Task: estimate the HSE06 result for the Al$_{\mathrm{i}}$ defect in monoclinic gallium(III) oxide (defect charge of +3).
Answer: Al–O distance (5th to 6th nearest O atoms) 2.17 Å, k$_{stretch}$(Al–O) for the 5th–6th nearest O -2.4 eV/Å², shortest Al–Ga interatomic distance 2.50 Å and radial force constant of the shortest Al–Ga pair 8.1 eV/Å²